Computed values

formula & space group & case & theory & remark & net spin on the atom (in its Voronoi cell) [electrons] \\
\hline
4H-SiC & P63mc & F on C's site next to a vacancy of Si, 4H polytype, charge 0, spin 1/2, on the hexagonal site of C and the quasi-cubic site of Si, about C1 symmetry, nucleus: F with 2 Si at 1.89 to 1.94 Å, part of the defect, 3.48 Å from the atom with the most spin & PBEsol on HSE06 geometries & - & 0.003 \\
Si & - & (Ge$_{Si}$–Fe$_{i}$) defect complex, charge +1, spin 3/2, about Cs symmetry, nucleus: Si with 4 Si at 2.35 to 2.39 Å and 1 Fe at 2.78 Å, 2.78 Å from the atom with the most spin, mean of 2 alike & r2SCAN on HSE06 geometries & - & -0.019 \\
m-HfO$_2$ & - & point defect Ru$_{i}$, charge -1, spin 1/2, about C1 symmetry, nucleus: Hf with 7 O at 2.04 to 2.24 Å, 4.48 Å from the atom with the most spin & DD-PBE0 on HSE06 geometries & this charge is never the stable one & 0.013 \\